First-principles data

| formula | symmetry | case | functional | result |
|---|---|---|---|---|
| magnesium cadmium zinc telluride MgCd₂Zn₃Te₆ | Pmm2, no. 25 | point defect V_Te× (site 6 of 6), supercell of 24 atoms | GGA-PBEsol | theoretical widest gap near the Fermi level 1.008 eV; theoretical gap between filled and empty levels 1.008 eV |
| LaTa₂Fe₃ intermetallic | P4/mmm, no. 123 | - | PET-OMat-S (machine-learned potential) | formation energy -0.01 eV/atom |